Computed values

Formula & Symmetry & System & Theory & E_strain [meV/atom] & Mean in-plane stress σ∥ (positive = tensile) [GPa] \\
\hline
Y2TeSeF2 & C2/m & +1% biaxial (010) strain at constant perpendicular cell length & MACE-MPA-0 (machine-learned potential) & 2.029 & 1.344 \\